## PbCd<sub>2</sub>SiP<sub>4</sub> (I-42m, tetragonal), same cell size and shape as Cd<sub>2</sub>PbSiAs<sub>4</sub>
DFT (r2SCAN) results
calculated E<sub>g</sub>: 0.0 eV

## BiSbSe<sub>3</sub> (P-1, triclinic)
MACE-MPA-0 (machine-learned potential) results
bulk modulus B: 17 GPa

## BiAs3Se6 (P21/m), +1.5% biaxial strain in the (001) plane, other dimensions held
hybrid DFT (HSE06) results
calculated lowest direct bandgap: 1.246 eV

## ScIn3AlN5 (Imm2)
hybrid DFT (HSE06) results
calculated E<sub>g</sub>: 1.5 eV